According to DFT (PBEsol), the (11-20) surface of CrFeSeTe in P3m1 (5.8 Å film) has a net magnetic moment of 0.68 μB/atom.
At the DFT (PBEsol) level, Fe<sub>2</sub>Co<sub>2</sub>PtNi in Amm2, no. 38 shows a net magnetic moment of 1.62 μB/atom.